Calculated properties

Q: What does DFT-r2SCAN give for tetragonal Th2Ge2AsTe (P4/nmm)?
A: The calculated energy gap is 0.00 eV.

Task: estimate the DFT-HSE06 result for Ba16Sr7PtU8O48 (I4/mmm).
Answer: calculated energy gap 2.85 eV

Q: What does DFT-HSE06 give for Ag3BiF6 (P21/c)?
A: The calculated energy gap is 3.94 eV.

Task: estimate the DFT-r2SCAN result for tetragonal AgPd2Zr6 (I4/mmm).
Answer: calculated energy gap 0.00 eV

Q: What does DFT-HSE06 give for tetragonal Mg3Rb4Cl10 (I4/mmm)?
A: The calculated energy gap is 6.02 eV.

Q: What does DFT-r2SCAN give for NaLiHfZr3N6 (P3112)?
A: The calculated energy gap is 1.04 eV.

Q: What does GW (G₀W₀@r2SCAN) give for monoclinic AlLiNaCsO3 (Cc)?
A: The calculated energy gap is 6.11 eV.

Task: estimate the DD-r2SCANH with spin-orbit coupling result for trigonal Al7P5Se3 (P3m1).
Answer: calculated energy gap 2.89 eV

Task: estimate the DFT-HSE06 result for LiCuZnTe2 (R3m).
Answer: calculated energy gap 1.65 eV

Task: estimate the DFT-HSE06 result for cubic SnHg7As4I6 (P213).
Answer: calculated energy gap 1.90 eV

Q: What does DFT-r2SCAN give for rhombohedral Ga2Ni3Si3 (R-3m)?
A: The calculated energy gap is 0.00 eV.

Q: What does DFT-HSE06 give for rhombohedral magnesium hexafluorozirconate (R-3)?
A: The calculated energy gap is 9.25 eV.